Task: estimate the r2SCAN+rVV10 with independent particles and HSE06's gap, at long wavelengths result for monoclinic SnNbCl7 (Cm).
Answer: Δn(ω→0) in the IPA 0.071 and n(0) (IPA) 2.12

Task: estimate the r2SCAN+rVV10 with independent particles and HSE06's gap, at long wavelengths result for trigonal NaLiSi2C4 (P3m1).
Answer: Δn(ω→0) in the IPA 0.145 and n(0) (IPA) 2.28

Q: What does r2SCAN with independent particles and G0W0's gap, at long wavelengths give for tetragonal Ba2TiSnO6 (P4mm)?
A: The Δn(ω→0) in the IPA is 0.007 and the n(0) (IPA) is 2.04.

Task: estimate the r2SCAN+rVV10 with independent particles and HSE06's gap, at long wavelengths result for triclinic In2Sn17 (P1).
Answer: Δn(ω→0) in the IPA 0.489 and n(0) (IPA) 4.38

Q: What does r2SCAN+rVV10 with independent particles and HSE06's gap, at long wavelengths give for hexagonal Li2S2 (P63/mmc)?
A: The Δn(ω→0) in the IPA is 0.586 and the n(0) (IPA) is 2.22.

Task: estimate the r2SCAN+rVV10 with independent particles and r2SCAN+rVV10's gap, at long wavelengths result for demicheleite-(Cl) (BiSCl).
Answer: Δn(ω→0) in the IPA 0.310 and n(0) (IPA) 2.85

Task: estimate the r2SCAN with independent particles and r2SCAN's gap, at long wavelengths result for Mg2CoH5 (I4mm).
Answer: Δn(ω→0) in the IPA 0.413 and n(0) (IPA) 2.67

Task: estimate the r2SCAN with independent particles and HSE06's gap, at long wavelengths result for triclinic Mo2Sb3O9(BO3) (P1).
Answer: Δn(ω→0) in the IPA 0.124 and n(0) (IPA) 2.14

Task: estimate the r2SCAN with independent particles and HSE06's gap, at long wavelengths result for TiO(SO4) (Pnma).
Answer: Δn(ω→0) in the IPA 0.132 and n(0) (IPA) 1.85

Q: What does r2SCAN with independent particles and HSE06's gap, at long wavelengths give for rhombohedral K2Cd(SeO3)2 (R-3m)?
A: The Δn(ω→0) in the IPA is 0.143 and the n(0) (IPA) is 1.77.

Task: estimate the r2SCAN with independent particles and HSE06's gap, at long wavelengths result for Ga3Nb3Si2O13 (P-62m).
Answer: Δn(ω→0) in the IPA 0.156 and n(0) (IPA) 2.29

Task: estimate the r2SCAN+rVV10 with independent particles and HSE06's gap, at long wavelengths result for orthorhombic Ba2OI2 (Ibam).
Answer: Δn(ω→0) in the IPA 0.020 and n(0) (IPA) 1.93

Task: estimate the r2SCAN+rVV10 with independent particles and HSE06's gap, at long wavelengths result for TeBr2Cl2 (P2/c).
Answer: Δn(ω→0) in the IPA 0.277 and n(0) (IPA) 2.30

Q: What does r2SCAN+rVV10 with independent particles and HSE06's gap, at long wavelengths give for RbSnI3 (R3c)?
A: The Δn(ω→0) in the IPA is 0.049 and the n(0) (IPA) is 2.54.

Task: estimate the r2SCAN with independent particles and HSE06's gap, at long wavelengths result for monoclinic LiMg2TcN4 (Pc).
Answer: Δn(ω→0) in the IPA 0.040 and n(0) (IPA) 2.42

Task: estimate the r2SCAN+rVV10 with independent particles and G0W0's gap, at long wavelengths result for NaNbTe2 (R3m).
Answer: Δn(ω→0) in the IPA 0.860 and n(0) (IPA) 3.67

Q: What does r2SCAN with independent particles and HSE06's gap, at long wavelengths give for monoclinic AgMgF5 (P21/m)?
A: The Δn(ω→0) in the IPA is 0.394 and the n(0) (IPA) is 1.65.

Task: estimate the r2SCAN+rVV10 with independent particles and HSE06's gap, at long wavelengths result for double perovskite Cs2NaScCl6.
Answer: Δn(ω→0) in the IPA 0.000 and n(0) (IPA) 1.71

Q: What does r2SCAN+rVV10 with independent particles and HSE06's gap, at long wavelengths give for monoclinic K3Cu2AuAs2 (C2/m)?
A: The Δn(ω→0) in the IPA is 0.404 and the n(0) (IPA) is 2.80.

Task: estimate the r2SCAN with independent particles and r2SCAN's gap, at long wavelengths result for cubic ScNiP (F-43m).
Answer: Δn(ω→0) in the IPA 0.000 and n(0) (IPA) 3.93

Q: What does r2SCAN+rVV10 with independent particles and HSE06's gap, at long wavelengths give for Sn6SiO8 (F-43m)?
A: The Δn(ω→0) in the IPA is 0.000 and the n(0) (IPA) is 2.26.

Task: estimate the r2SCAN+rVV10 with independent particles and HSE06's gap, at long wavelengths result for tetragonal Ga3AlSb4 (I-42m).
Answer: Δn(ω→0) in the IPA 0.001 and n(0) (IPA) 3.54

Q: What does r2SCAN+rVV10 with independent particles and HSE06's gap, at long wavelengths give for NaGe2N3 (Cmc21)?
A: The Δn(ω→0) in the IPA is 0.049 and the n(0) (IPA) is 2.08.

Task: estimate the r2SCAN with independent particles and HSE06's gap, at long wavelengths result for tetragonal HfZrO2Se2 (P4mm).
Answer: Δn(ω→0) in the IPA 0.377 and n(0) (IPA) 2.71

Task: estimate the r2SCAN+rVV10 with independent particles and HSE06's gap, at long wavelengths result for trigonal CsSb3Te2 (P-3m1).
Answer: Δn(ω→0) in the IPA 1.640 and n(0) (IPA) 6.11

Q: What does r2SCAN with independent particles and HSE06's gap, at long wavelengths give for tetragonal Li2CuNbS4 (P-42m)?
A: The Δn(ω→0) in the IPA is 0.199 and the n(0) (IPA) is 2.11.

Task: estimate the r2SCAN+rVV10 with independent particles and r2SCAN+rVV10's gap, at long wavelengths result for trigonal CsMg2BiH2 (P-3m1).
Answer: Δn(ω→0) in the IPA 0.473 and n(0) (IPA) 2.48

Q: What does r2SCAN+rVV10 with independent particles and r2SCAN+rVV10's gap, at long wavelengths give for rhombohedral K3Au3BiSb (R3m)?
A: The Δn(ω→0) in the IPA is 0.066 and the n(0) (IPA) is 3.52.

Q: What does r2SCAN+rVV10 with independent particles and HSE06's gap, at long wavelengths give for rhombohedral SbPTe3 (R3m)?
A: The Δn(ω→0) in the IPA is 1.075 and the n(0) (IPA) is 7.23.

Task: estimate the r2SCAN with independent particles and HSE06's gap, at long wavelengths result for trigonal Sb4O5 (P3m1).
Answer: Δn(ω→0) in the IPA 0.002 and n(0) (IPA) 2.15

Task: estimate the r2SCAN with independent particles and HSE06's gap, at long wavelengths result for B1 SrS.
Answer: Δn(ω→0) in the IPA 0.000 and n(0) (IPA) 2.06
When it is measured, the refractive index is 2.107 (B1, at 589 nm).

Task: estimate the r2SCAN+rVV10 with independent particles and HSE06's gap, at long wavelengths result for LiTcO2F4 (P-421m).
Answer: Δn(ω→0) in the IPA 0.029 and n(0) (IPA) 1.92